gaseous FeI(CO)4, name: tetracarbonyliodoiron by ωB97M-V//ωB97X-D3(BJ) => multiplicity of the electronic ground state 2
gaseous Ru(acnac)3, acnac: 4-methylamino-3-penten-2-onato by ωB97M-V//PBE0-D3(BJ) => ground-state spin multiplicity (2S+1) 2